Computed values

Crystal, Space group, Case, Functional, Remark, Result
rutile SnO2, P42/mnm, "Ir replacing Sn, charge +1, spin 1, about D2h symmetry, nucleus: Sn with 6 O at 2.06 to 2.07 Å, 4.77 Å from the atom with the most spin, mean of 4 alike", DD-PBE0 on HSE06 geometries, the isotropic part lacks core polarization, isotropic ¹¹⁹Sn hyperfine coupling constant A_iso 2.12 MHz; axial component b of the tin-119 hyperfine tensor (A∥ = A_iso + 2b) -0.23 MHz
shorted capacitor of wurtzite Al0.67Sc0.33N (0001) between a platinum (111) bottom electrode and a palladium (111) top electrode, -, "8 cation planes thick, ordered alloy with zigzag chains of the rarer cation, fcc Pt and fcc Pd strained to fit the film, abrupt single-domain model", LDA on r2SCAN+rVV10 geometries, not checked against measurements, difference in average electron barrier height of the two interfaces (polarization up minus down) -0.26 eV; energy difference between polarization states (up minus down) 0.07 J/m^2
amorphous indium gallium oxide with an atomic In:Ga ratio of 1:2, -, "In atom (bonded to 6 O; 2.95 Å from the defect) at interstitial H (charge -1; as H on metal; nearest metals Ga at 1.6 Å, In at 2.1 Å, Ga at 2.8 Å, Ga at 2.8 Å and Ga at 2.8 Å)", r²SCAN, "such values missed their lab check, which had only other elements; a learned potential made the glass; usually not the lowest form at this charge", ¹¹⁵In NQCC (C_Q) -285 MHz; η (EFG) 0.83
monolayer of MoS2, -, "one impact of a neutral 25 eV F atom, incident along the normal, aimed at a point 0.1 Å from the highest Mo atom, on a line that passes 1.77 Å from S at the top and 1.80 Å from S at the top, slab at 0 K, depths below the host's highest atom, negative above it", r2SCAN molecular dynamics, "one trajectory, not a mean", r(projectile–nearest atom) at t = 25.1 fs 1.42 Å; r(projectile–nearest atom) at t = 32.8 fs 2.08 Å; r(projectile–nearest atom) at t = 39.5 fs 2.35 Å; r(projectile–nearest atom) at t = 46.4 fs 2.65 Å; r(projectile–nearest atom) at t = 60.6 fs 3.22 Å; r(projectile–nearest atom) at t = 68 fs 3.53 Å
reaction Al(CH3)2Cl* → Al(CH3)2* + Cl* on Al-terminated γ-TiAl(110) precovered with 4.4 N(CH3)2 per nm², -, 1.37 nm² surface supercell, RPBE//rev-vdW-DF2, "the saddle has no imaginary mode on a rigid slab; the layer rearranges into a higher form than its reference, and a lower one may exist", "Ea,app (from the gas-phase reactant) 2.04 eV"
O_i in a-Ga-Zn-O (Ga:Zn = 1:1), -, "mean over 4 sites with 1 Ga + 3 Zn around the defect's anion, Fermi level at the conduction band minimum, against ½O2", HSE06, "a learned potential made the glass; not checked against measurements, and a related check on crystals missed", energy of formation for charge state -2 -1.98 eV
β-Si3N4(0001) with a NH2 coverage of 6.0 nm⁻² and a NH coverage of 6.0 nm⁻², -, "etch step (*N)2(*NH)Si(NH2) + HF(g) + H2O(g) → (*N)2(*NH)SiF + H2O(g) + NH3(g) (HF replacing NH2, with H2O as the proton's relay), surface unit cell of 1.50 nm²", rev-vdW-DF2//r2SCAN+rVV10, r2SCAN+rVV10 missed its lab check on barriers; a lower path may exist, "activation barrier relative to the adsorbed state 1.21 eV; TS energy relative to separated reactants -0.14 eV; barrier for the reverse step, starting from the adsorbed products 1.61 eV"
bare MgO(100), -, "ordered monolayer of the amine C8H19N (R-NH2 → RNH2*, R = octyl), 4.55 molecules per nm², 2 per cell", BEEF-vdW on rev-vdW-DF2 geometries, not checked against measurements, reaction energy per molecule relative to the uncoated surface and gas-phase molecules (negative = favorable) -0.92 eV
Mg substituting for Zr in amorphous ZrB2, -, mean of the per-site values, r²SCAN, not checked against measurements; a learned potential made the glass, E_f of the substitutional defect relative to bulk Mg and bulk Zr 1.85 eV
a single V adatom on bare InP(110), -, -, rev-vdW-DF2, "the same calculation in r2SCAN+rVV10 missed its lab check on barriers; the adatom is metastable, as it's lower once it enters or rearranges the surface; it may sink or react before it hops; it lies within the top layers, so is no ordinary adatom; functionals disagree on its spin", Ea for hopping along the fast-diffusion direction 1.477 eV
hydroxylated monoclinic ZrO2(-111) surface bearing 4.5 bridging OH per nm², -, "reaction O-H* + HfCp(NMe2)3 → O-Hf(C5H5)(NMe2)2* + HNMe2 (first ligand exchange), 1.33 nm² surface cell", RPBE//r2SCAN+rVV10, not checked against measurements, "E(separated products) − E(separated reactants) -0.18 eV; overall reaction energy at the most favourable site found (isolated reactants → isolated products) -0.23 eV; reaction energy ΔEr before product desorption, referenced to the separated reactants 0.50 eV; desorption energy of the gas-phase product -0.68 eV"
In2O3 in the amorphous state, -, "O atom (bonded to 4 In; 3.36 Å from the defect) (the higher in coupling of 2 such) at an O vacancy with one H 2.1 Å away (charge -1; as H on metal; the missing O was bonded to 3 In; the metals nearest to the vacant site are In at 1.6 Å, In at 1.8 Å, In at 2.1 Å, In at 3.6 Å and In at 3.8 Å)", HSE06 on r2SCAN geometries, "such values missed their lab check; a learned potential made the glass; it may ionize in a larger cell; metals trap two of the electrons, and in HSE06 such forms are almost never as stable as charge +1", C_Q(¹⁷O) -0.89 MHz